First-principles data

Compound  Symmetry  Case  Functional  Remark  Result  measured
Fe3Rh  Fm-3m  (210) surface  r2SCAN  -  work function Φ 4.23 eV  -
Rh4AsTe3  Pmm2  -  r2SCAN  -  V/N 19.0 Å³/atom  -
monoclinic CuGa3O6  No. 13  -  r2SCAN  -  net spin moment 0.00 Bohr magnetons per atom  -
orthorhombic Cr2BC  No. 63  -  r2SCAN  -  net spin moment 0.00 Bohr magnetons per atom  -
monoclinic TiVN2  No. 15  -  r2SCAN  -  net spin moment 0.00 Bohr magnetons per atom  -
orthorhombic LiV2Cr2Co2B12  No. 71  -  r2SCAN  -  ρ 5.22 g/cm3; ΔE vs. competing phases 15 meV/atom; cohesive energy 5.82 eV per atom; total DOS at the Fermi energy 0.16 per eV per atom  -
monoclinic La2NiO5  No. 8  -  r²SCAN+U  -  V/N 13.0 Å³/atom  -
TaFe3  R-3m  double counting: fixed, kelvin: 600  r²SCAN+DMFT at 600 K with a fixed double counting  -  proportion of states on the magnetic ions at the poorer edge of the DMFT band gap, defined as 0 if the gap is absent or set by a broad band 0.00 %  -
Ca3Si4  P63/m  -  HSE06  -  theoretical bandgap 0.72 eV  Ca3Si4 (P63/m): band gap 0.63 eV (indirect; film composition close to Ca3Si4)
PbF2  P63/mmc  -  r2SCAN  -  net spin moment 0.00 Bohr magnetons per atom  -
trigonal NiGa2Sb3  No. 156  -  r²SCAN+rVV10  -  ρ 6.40 g/cm3; ΔE vs. competing phases 60 meV/atom; cohesive energy 3.40 eV per atom; total DOS at the Fermi energy 0.20 per eV per atom  -
m-hafnium dioxide  -  -  HSE06  -  theoretical bandgap 5.69 eV  band gap 5.8 eV (monoclinic)
monoclinic Ca2Cu5Co4AuGe4O24  No. 10  -  r2SCAN  -  largest atomic magnetic moment 0.64 Bohr magnetons; saturation magnetisation μ_0M_s 0.06 T; E(lowest non-FM order) − E(FM) 17 meV per magnetic atom  -
hexagonal CaCuSb  No. 194  -  r2SCAN  -  formation energy -0.79 eV per atom  -
rhombohedral K4Ag3SnF14  No. 166  -  r2SCAN  -  largest atomic magnetic moment 0.48 Bohr magnetons; saturation magnetisation μ_0M_s 0.00 T; E(lowest non-FM order) − E(FM) -57 meV per magnetic atom  -
tetragonal Fe3Ti2N3  No. 139  -  r2SCAN  -  formation energy -0.88 eV per atom  -
monoclinic Nb2V4O9  No. 9  -  r2SCAN  -  shear modulus μ 86 GPa; modulus of elasticity in tension 222 GPa  -
Sr2Ge2Si  I4122  -  r2SCAN  -  V/N 27.9 Å³/atom  -
Lu8Cu4Mn3FeO20  Pm  -  r²SCAN+U  -  V/N 13.1 Å³/atom  -
orthorhombic BaIr2O5  No. 74  -  r2SCAN  -  largest atomic magnetic moment 0.47 Bohr magnetons; saturation magnetisation μ_0M_s 0.07 T; magnitude of the spin polarization at the Fermi level 32 %; E(lowest non-FM order) − E(FM) 11 meV per magnetic atom  -
tetragonal Zr2(BO4)(PO4)  No. 82  (211) surface plane  r2SCAN  -  E_surf 0.81 J m⁻²  -
orthorhombic Nd2PdPb  No. 31  -  r2SCAN  4f moments left out; the magnetic order is undecided  net spin moment 0.10 Bohr magnetons per atom  -
rhombohedral LiSc5P4S2  No. 166  -  r2SCAN  -  ρ 3.11 g/cm3; ΔE vs. competing phases 20 meV/atom; total DOS at the Fermi energy 0.09 per eV per atom  -
triclinic Bi2TeSe6  No. 2  -  r²SCAN+rVV10  -  formation energy -0.22 eV per atom  -
infinite-layer NdNiO2  -  -  r2SCAN  -  formation energy -2.38 eV per atom  -
tetragonal SrBeI4  No. 88  -  r2SCAN  -  net spin moment 0.00 Bohr magnetons per atom  -
orthorhombic Nb2Fe  No. 65  -  r2SCAN  -  bulk modulus B 163 GPa  -
monoclinic NiTiSiO5  No. 14  -  r²SCAN+U  -  net spin moment 0.00 Bohr magnetons per atom  -
tetragonal HoTi3Sn  No. 129  -  r2SCAN  -  formation energy -0.35 eV per atom  -
monoclinic Mn2Fe4O3(PO4)3  No. 15  -  r²SCAN+U  -  ρ 4.08 g/cm3; ΔE vs. competing phases 30 meV/atom  -
monoclinic K3LiSiO4  No. 14  (001) surface plane  r2SCAN  -  E_surf 0.46 J m⁻²  -
hexagonal NaAuTe  No. 194  -  r²SCAN+rVV10  -  net spin moment 0.00 Bohr magnetons per atom  -